We ran HISS on a regular Si-O bond near the interface of HfO2/nitrided SiO2 on Si(001) (1.4 Å into the amorphous SiO2 from interface 2, the first interface of SiO2 with HfO2, total charge 0, reaction: Si-O + H2O → Si-OH + H-O) (remark: one path at one site in one model; not checked against measurements) and found that its energy of the transition state relative to the neutral site alone and H2O in the gas is 0.95 eV and its energy of the final state relative to the neutral site alone and H2O in the gas is 0.57 eV. We ran r2SCAN+rVV10 on an O vacancy near the interface of SiO2 on Si(001) (model 3) (0.9 Å into the Si from interface 1, total charge 0, reaction: Si-Si + H2O → Si-OH + H-Si) (remark: one path at one site in one model; the bonds that change differ from those named; not checked against measurements) and found that its energy of the transition state relative to the neutral site alone and H2O in the gas is 0.03 eV and its energy of the final state relative to the neutral site alone and H2O in the gas is -1.39 eV. When a regular Al-O bond near the Al₂O₃/4H-SiC(0001) interface (1.3 Å into the amorphous Al2O3 from interface 1, the Si face, (0001), of 4H-SiC against Al2O3, total charge 0, reaction: Al-O + H2O → Al-OH + H-O) is calculated with r2SCAN+rVV10 (remark: one path at one site in one model; an end point may not be fully relaxed; r2SCAN's zero-point terms may not suit the hybrids; not checked against measurements), the energy of the transition state relative to the neutral site alone and H2O in the gas is 0.58 eV.